Simulation summary

With PET-OMat-S (machine-learned potential), we obtain for VCrMo4N6 (vanadium chromium molybdenum nitride) [P3m1] a Voigt–Reuss–Hill shear modulus of 208.6 GPa, a Young's modulus E in the Hill approximation of 512.5 GPa, a second-order elastic constant C11 of 493.8 GPa, a second-order elastic constant C12 of 153.9 GPa, a second-order elastic constant C13 of 222.6 GPa and a second-order elastic constant C33 of 719.5 GPa.
Calculations on Sr2LaTaO6 [Pmm2] with GGA-PBEsol yield a volumetric mass density of 5.751 g/cm³, an avg. NN distance r_NN of 2.091 angstrom, a unit cell dimension a of 3.982 angstrom, a unit cell dimension b of 7.822 angstrom, a unit-cell edge length c of 5.480 angstrom and a ⟨d⟩ from the Sr site to its 6 NNs of 2.641 angstrom.